1. gaseous HCl, name: hydrogen chloride: binary-encounter-Bethe (BEB) theory on G0W0 levels//ωB97X-D3(BJ) (remark: not checked against measurements) rate coefficient for ionization by electron impact (Maxwell–Boltzmann distribution, k_BT_e = 2 eV) 4.9e-17 m³/s, rate coefficient for ionization by electron impact (Maxwell–Boltzmann distribution, k_BT_e = 3 eV) 5.6e-16 m³/s, rate coefficient for ionization by electron impact (Maxwell–Boltzmann distribution, k_BT_e = 5 eV) 4.4e-15 m³/s, rate coefficient for ionization by electron impact (Maxwell–Boltzmann distribution, k_BT_e = 10 eV) 2.6e-14 m³/s
2. AlN(101̄0) with all outermost Al and N atoms singly capped by F and H respectively, etch step *Al + *NH2 + HCl(g) → *Al-Cl + NH3(g) (HCl turning NH2 into NH3; once the site has reacted with 1 HCl), 0.93 nm² slab model: rev-vdW-DF2//r²SCAN+rVV10 (remark: not checked against measurements; a higher saddle may lie on the way; includes a rearrangement after desorption; includes the relief of any strain from the step before; the saddle covers only a later part of the step) overall activation barrier including desorption (largest uphill energy difference from any state to a later one) 2.31 eV